Li2Fe(SO4)2 in C2 by r2SCAN → D_calc 3.04 g/cm³, E_coh per atom 4.52 eV/atom
delafossite CuTaN2 in R-3m by r2SCAN → heat of formation -0.7 eV/atom
TaB2 in P63/mmc by r2SCAN → heat of formation -0.7 eV/atom; vs experimental value: TaB2 (hexagonal, P6/mmm): formation enthalpy = -209.2 kJ/mol (298 K)
P2O2F4 in P21/m by r2SCAN+rVV10 → computed energy gap 5.7 eV